Simulation summary

Q: What does r²SCAN+rVV10 give for chromium sulfide bromide (CrSBr) (space group P42/mmc, #131)?
A: The maximum eigenvalue of the hole effective-mass tensor is 2.58 m0, the separation ΔE between the top valence band and the next lower band at the hole band edge is 0.33 eV, the smallest vertical gap to the next band up among states near the conduction band edge is 0.17 eV and the minimum VB1–VB2 splitting over states near the VBM is 0.21 eV.

Q: What does r2SCAN meta-GGA give for cubic perovskite CaNiH3?
A: The lowest principal value of ρ_e-ph at 300 K from the r2SCAN functional is 2.64 uOhm cm, the ρ_max/ρ_min over crystal directions in r2SCAN is 1, the r2SCAN electron-phonon resistivity at 77 K in the Ziman approximation is 0.13 uOhm cm, the temperature coefficient of resistivity (TCR) due to electron-phonon scattering at 300 K, calculated with r2SCAN is 0.801 % per K, the r2SCAN Drude scattering time τ at 300 K is 67.9 fs and the plasma energy ħω_p (r2SCAN) is 5.23 eV.

Q: What does r²SCAN+rVV10 give for InBi4F (space group P-3m1, #164)?
A: The mass per unit volume is 8.61 g/cm3, the energy relative to competing phases is 79 meV atom⁻¹, the cohesive energy is 2.85 eV/atom and the Fermi-level density of states is 0.08 per eV per atom.

Q: What does r²SCAN+rVV10 with independent particles and HSE06's gap give for NbOClF (space group C2, #5)?
A: The high-frequency dielectric constant ε_∞ in the independent-particle approximation is 4.60, the theoretical maximum solar cell efficiency for a film 500 nm thick is 11.3 % and the optical absorption coefficient α at 589 nm is 2.31 per μm.

Q: What does HSE06 hybrid DFT give for tin niobate (SnNb2O6) (space group C2/c, #15)?
A: The calculated smallest direct gap is 2.57 eV.

Task: estimate the phonons at Γ and the response to a field (r²SCAN+rVV10) result for Pb2TeI2 (space group R-3m, #166) (temperature: 300, bands: hse06, carriers: holes, doping: 19).
Answer: AMSET input static dielectric constant ε_0 36.2 and effective polar optical phonon energy ħω_po 15 meV

Task: estimate the r²SCAN+rVV10 result for lanthanum polonide (LaPo) (space group P-6m2, #187).
Answer: total magnetic moment per atom 0.5 Bohr magnetons per atom

Q: What does HSE06 hybrid DFT give for vacancy-ordered double perovskite rubidium hexabromotitanate(IV)?
A: The calculated E_gap is 2.6 eV.